DFT results

Q: What does DFT-r2SCAN give for stannite Cu2HgSnTe4 (remark: without dispersion, so weakly bound layers or chains may lie too far apart)?
A: The a is 6.257 Å and the unit-cell edge length c is 12.367 Å.
When it is measured, a = 6.162 Å (tetragonal).